Computed values

Calculations on W(CO)$_4$(pyridine) → W(CO)$_4$ + pyridine, isolated molecules (py: pyridine) with B2GP-PLYP-D3(BJ)//ωB97X-D3(BJ) (remark: not checked against measurements) yield a ΔE$_{diss}$(0 K) of 1.95 eV.
With G0W0@ωB97X-D3(BJ)//ωB97X-D3(BJ), we obtain for gaseous Ni(CO)3(PMe3) (name: tricarbonyl(trimethylphosphine)nickel) (remark: not checked against measurements) an ionization energy of occupied level 1, counted from the highest, degenerate levels grouped of 7.5 eV, an ionization energy of occupied level 2, counted from the highest, degenerate levels grouped of 7.7 eV, an ionization energy of occupied level 3, counted from the highest, degenerate levels grouped of 8.6 eV, an ionization energy of occupied level 4, counted from the highest, degenerate levels grouped of 10.4 eV, an ionization energy of occupied level 5, counted from the highest, degenerate levels grouped of 12.3 eV and an ionization energy of occupied level 6, counted from the highest, degenerate levels grouped of 14.1 eV.
Calculations on the reaction Pt(cyclo[CCHCHCHCH])* → Pt* + cyclo[CCHCHCHCH]* on Pt(111) with optB88-vdW//rev-vdW-DF2 (remark: this method puts whole depositions too far uphill; an adsorbate's ring lies on the surface, and has nearly left its metal) yield a reaction energy relative to isolated adsorbed species, without coadsorbate interactions of 0.67 eV.
Calculations on an O atom (of a hydroxyl; neighbours In at 2.15 Å (which has 5 O), Zn at 2.30 Å (5 O), In at 2.42 Å (5 O); H at 0.974 Å; 0.97 Å from the defect) at interstitial H (charge +1; as a hydroxyl; nearest metals Zn at 2.6 Å, In at 2.6 Å, In at 2.7 Å, Zn at 2.9 Å and Ga at 3.2 Å) in melt-quenched amorphous InGaZnO$_4$ (quench rate 270 K/ps) (1 eV broadening, energies calibrated against the measured ZnO peak) with r²SCAN with half a core hole (remark: not checked against measurements; a learned potential made the glass; includes a lasting rearrangement of the glass) yield a peak absorption cross section at the oxygen K edge (1st peak out of 2) of 1.11 Mb and an oxygen K-edge photoabsorption cross section at peak 2 of 2 of 1.16 Mb.
Calculations on a loss peak (mostly the umbrella of CH3 bonded to three Mo) in the infrared difference spectrum (after less before, reacting groups only, field normal to the surface, 20 cm-1 line width) of the step Me* + H* → CH4 (earlier: CH4 dissociates at a bond to H) on bare Mo(110) (1.1 nm² cell) with r²SCAN+rVV10 (remark: not checked against measurements; the product may have lower forms) yield an IR intensity loss per cell (equivalent single line of the same peak height) of 20 km/mol.
Calculations on the product complex of the gas-phase abstraction TiBr4 + GeH3 → TiBr3 + GeH3Br (doublet) with ωB97X-D3(BJ) yield a ΔS(298 K, 1 bar) relative to separated reactants of -125.4 J/(mol K), a sum of Hirshfeld charges on the atoms of the first reactant of -0.27 e and a net spin population on the first reactant fragment of 0.99.
Calculations on $\mathrm{Pd_{i}}$ in ordered Ga$_{0.25}$Al$_{0.75}$P (space group P$\bar{4}$3m) (ordered alloy) with r²SCAN (remark: this charge state isn't settled) yield a minimum Pd–Al interatomic distance in charge state +2 of 2.53 Å.
Calculations on B on C's site next to interstitial C in C (space group Fd-3m) (charge 0, spin 1/2, about Cs symmetry, nucleus: C with 3 C at 1.53 to 1.55 Å and 1 B at 1.57 Å, 2.29 Å from the atom with the most spin, mean of 2 alike) with r²SCAN on HSE06 geometries (remark: in a test radical the isotropic part was over 25% off the all-electron value) yield a ¹³C Fermi contact term a of 36.0 MHz and an axial component b of the carbon-13 hyperfine tensor (A∥ = a + 2b) of 3.99 MHz.